Simulation summary

Q: What does r2SCAN meta-GGA give for C₂HoNi [Amm2]?
A: The ΔHf is -0.5 eV per atom.

Task: estimate the r2SCAN meta-GGA result for Cu₃La₂MgZn₄ [P4̄m2].
Answer: ΔHf -0.2 eV per atom